Calculated properties

TiNbMo2N4 [P-3m1] by MACE-MPA-0 (machine-learned potential) => energy of formation -0.82 eV per atom
Ga3As2Sb [Immm, #71] by SCAN+rVV10 (remark: doubtful: it includes the strain energy of another functional's geometry) => energy of formation 0.03 eV per atom
In3Al2P2As3 [Imm2, #44] by AM05 (remark: doubtful: it includes the strain energy of another functional's geometry) => energy of formation -0.30 eV per atom
Sc6SnGeO4 [C2/m] by PBEsol => energy of formation -2.22 eV per atom
Pt2In3 [P-3m1, #164] by r2SCAN => energy of formation -0.59 eV per atom
In2Pd6B [Fm-3m, #225] by r2SCAN => energy of formation -0.53 eV per atom
V2B [I4/mcm, #140] by PBEsol => energy of formation -0.60 eV per atom
HfZr2In [P4/mmm] by RPA@r2SCAN => energy of formation -0.23 eV per atom